Simulation summary

DFT (PBEsol) predicts that the Sr$_{2}$Ni$_{2}$As$_{2}$N (0 1 0) surface [#12] (4.0 Å thick film) has a surface energy γ of 0.99 J m-2.

r2SCAN meta-GGA predicts that the LiC$_{2}$HO$_{2}$ (0 1 0) surface [#2] (14.1 Å thick film) has a surface energy γ of 0.33 J m-2.

DFT (PBEsol) gives the CoV (1 1 0) surface [#221] (12.1 Å thick film) a surface energy γ of 2.42 J m-2.

HSE06 hybrid DFT gives the Sr$_{2}$Sb$_{2}$Te (1 0 0) surface [#139] (8.6 Å thick film) (remark: doubtful: it includes the strain energy of another functional's geometry) a surface energy γ of 0.41 J m-2.

HSE06 hybrid DFT predicts that the (010) surface of Ag2CdSiS3Se [Cm] (7.8 Å film) has a surface energy γ of 0.34 J m-2.

PBEsol+D3(BJ)+SOC predicts that the AuSnAs (1 0 0) surface [#5] (6.7 Å thick film) (remark: doubtful: it includes the strain energy of another functional's geometry) has a surface energy γ of 0.64 J m-2.

HISS gives the Hf$_{6}$ZnSn$_{2}$ (10-10) surface [#189] (13.2 Å thick film) (remark: doubtful: it includes the strain energy of another functional's geometry) a surface energy γ of 2.06 J m-2.

PET-OMat-S (machine-learned potential) predicts that the AgCuAu$_{2}$Sn$_{2}$ (1 0 0) surface [#71] (7.9 Å thick film) has a surface energy γ of 0.67 J m-2.

HSEsol gives the (110) surface of thortveitite-type Sc2Ge2O7 [C2/m] (15.4 Å film) (remark: doubtful: it includes the strain energy of another functional's geometry) a surface energy γ of 1.04 J m-2.

r2SCAN meta-GGA gives the L12 NbRu$_{3}$ (3 1 1) surface (4.6 Å thick film) a surface energy γ of 2.90 J m-2.

r2SCAN meta-GGA gives the Ca$_{3}$Pt$_{2}$In$_{3}$ (10-10) surface [#189] (12.7 Å thick film) a surface energy γ of 0.91 J m-2.

DFT (PBEsol) gives the V$_{2}$S$_{3}$ (11-20) surface [#167] (5.6 Å thick film) a surface energy γ of 1.02 J m-2.

r2SCAN meta-GGA gives the hexagonal Tb$_{2}$O$_{3}$ (0001) surface (11.5 Å thick film) (remark: doubtful: the cells may be in different spin or electronic states, so their differences needn't come from the stated change) a surface energy γ of 1.72 J m-2.

r2SCAN+SOC gives the (010) surface of Hf2Ti3Ge4 [P21/c] (10.3 Å film) (remark: doubtful: it includes the strain energy of another functional's geometry) a surface energy γ of 2.18 J m-2.

BEEF-vdW gives the (010) surface of Rh5Al [Cmmm] (11.4 Å film) (remark: doubtful: it includes the strain energy of another functional's geometry) a surface energy γ of 2.10 J m-2.

vdW-DF3-opt2 predicts that the Zr$_{2}$AgAl$_{2}$ (1 0 0) surface [#127] (13.2 Å thick film) (remark: doubtful: it includes the strain energy of another functional's geometry) has a surface energy γ of 1.98 J m-2.